Calculated properties

r2SCAN on r2SCAN+rVV10 geometries gives a surface Ir atom (bonded to 9 Ir, and to O of the adsorbate; 1.2 Å below the adsorbate-free surface's top heavy atom) beside intact adsorbed acetic acid on Ir(111), with a quarter layer of O in fcc hollows (2×2) (coverage 0.98 per nm²) (remark: at best metastable, as a reacted form is lower) a Bader charge of Ir (ground state) of 0.17 e and a Bader charge of Ir (with the core hole, counting its charge) of 0.00 e.